Task: estimate the r2SCAN result for LaNiIn3 [I4mm].
Answer: volume-normalised absorption cross-section of a small spherical particle in water over 400–700 nm 15 μm²/μm³ and volume-normalised absorption cross-section of a small spherical particle in water over 700–1350 nm 6.2 μm²/μm³